Simulation summary

We ran r²SCAN on HSE06 geometries on a F_i-Al_Zr pair in monoclinic zirconium oxide (charge -1, spin 1/2, about C1 symmetry, nucleus: Zr with 7 O at 2.09 to 2.29 Å and 1 F at 2.15 Å, 2.21 Å from the atom with the most spin) (remark: this charge is never the stable one) and found that its quadrupolar coupling constant of ⁹¹Zr is -26.6 MHz and its atomic spin population (Voronoi partitioning) is -0.013 electrons.
When an Y_Zr-Y_Hf pair in hafnium zirconate [Pc] (polar orthorhombic phase, Hf and Zr in alternate (001) planes, charge -1, spin 1/2, about C1 symmetry, nucleus: Zr with 7 O at 1.98 to 2.26 Å, 3.09 Å from the atom with the most spin) is calculated with HSE06 (remark: this charge is never the stable one), the quadrupolar coupling constant of ⁹¹Zr is 26.1 MHz, the asymmetry parameter η is 0.48, the atomic spin population (Voronoi partitioning) is -0.006 electrons, the s-orbital spin population in the atom's PAW sphere is -0.001 electrons and the d-orbital spin population in the atom's PAW sphere is -0.004 electrons.